r2SCAN+D3(BJ) gives cubic C4H12Br4FeAs (F-43m, no. 216) a ΔE_f of -0.41 eV per atom.